Crystal & Space group & System & Theory & Remark & Result \\
\hline
ordered In$_{0.25}$Ga$_{0.25}$Al$_{0.5}$N & I-42m, tetragonal & - & HSE06 & - & computed widest gap near the Fermi level 3.181 eV; computed gap between filled and empty levels 3.181 eV \\
ordered AlP$_{0.5}$As$_{0.25}$Sb$_{0.25}$ & I-4, tetragonal & neutral Al$_{As}$ center, 40-atom cell & PBEsol0 & doubtful & computed widest gap near the Fermi level 1.216 eV \\